{"compound": "WSiC2", "space_group": "P3m1", "system": "(0001) in-plane biaxial strain of -0.75%", "method": "MACE-MPA-0 (machine-learned potential)", "cell volume per atom [Å3/atom]": 11.3}
{"compound": "Sc2In3BN6", "space_group": "Cm", "method": "DFT-PBE", "lattice parameter a [Å]": 12.27, "lattice constant b [Å]": 3.515, "c-axis lattice parameter [Å]": 7.811, "ρ_calc [g/cm^3]": 5.317, "mean nearest-neighbour distance [Å]": 1.951, "conventional-cell β [°]": 101.1}
{"compound": "LaScTa2O8 (lanthanum scandium tantalum oxide)", "space_group": "P2", "method": "DFT-PBEsol", "remark": "doubtful", "direction-averaged hole mass mh (harmonic mean) [m0]": 1.614}
{"compound": "YBiO2Te", "space_group": "I4mm", "method": "DFT-PBE", "conduction-band effective mass [m0]": 0.18}
{"compound": "KNaCo4Se4 (potassium sodium cobalt selenide)", "space_group": "C2/m", "method": "DFT-PBE", "remark": "doubtful", "total magnetic moment per atom [μ_B/atom]": 0.41}
{"compound": "LiPtCu intermetallic", "space_group": "Imma", "method": "DFT-PBE", "ρ_calc [g/cm^3]": 9.644, "mean nearest-neighbour distance [Å]": 2.625, "lattice parameter a [Å]": 4.865, "lattice constant b [Å]": 5.313, "c-axis lattice parameter [Å]": 7.076, "average distance from the Pt site to its 12 nearest neighbors [Å]": 2.746}
{"compound": "double perovskite Ba2CaIrO6", "system": "+0.8% uniaxial deformation along [001]", "method": "DFT (r2SCAN)", "remark": "not the ground state", "total magnetic moment per atom [μ_B/atom]": 0.00}
{"compound": "In2SeS", "system": "two-dimensional (2D) nanosheet, in-plane strain: +0.5%, biaxial", "method": "optB88-vdW", "remark": "doubtful", "electron affinity χ [eV]": 4.72}
{"compound": "Sn2Ge2Se3Te", "space_group": "P4/mmm", "method": "hybrid DFT (HSE06)", "calculated electronic band gap [eV]": 0.00}
{"compound": "YBiSbO4Br", "space_group": "I4/mmm", "method": "DFT-PBEsol", "frequency of the lowest Γ-point optical mode (negative values denote imaginary frequencies) [cm^-1]": 63.35}
{"compound": "wurtzite gallium monoarsenide", "space_group": "P6_3mc", "system": "+2% biaxial strain parallel to (10-10), zero out-of-plane strain", "method": "DFT-PBEsol", "mean nearest-neighbour distance [Å]": 2.468, "shortest Ga–X distance (X in the first shell) [Å]": 2.468, "d_max from Ga to its first coordination shell [Å]": 2.502}
{"compound": "CsKMoF6 (cesium potassium molybdenum fluoride)", "space_group": "F-43m", "system": "+1.6% uniaxial deformation along [111]", "method": "DFT (LDA)", "total magnetic moment per atom [μ_B/atom]": 0.22}
{"compound": "Pb2ZrTiO6 (lead zirconate titanate 50/50)", "space_group": "Cm", "method": "DFT-PBE", "ΔHf [eV/atom]": -2.41}
{"compound": "AlB2-type hafnium diboride", "system": "+3% uniaxial deformation along [0001]", "method": "DFT-PBE", "remark": "without LO-TO splitting", "maximum zone-center phonon frequency (no LO-TO splitting) [cm^-1]": 825}
{"compound": "alpha-TiO", "space_group": "C2/m", "system": "-1% biaxial strain in the (001) plane", "method": "DFT (LDA)", "strain energy per atom [meV/atom]": 2.923, "average in-plane stress (σxx + σyy)/2 (tensile > 0) [GPa]": -4.795}
{"compound": "RuCoNiSi6 (ruthenium cobalt nickel silicide)", "space_group": "P3m1", "system": "P = 1.5 GPa", "method": "DFT (r2SCAN)", "cell volume per atom [Å3/atom]": 13.3}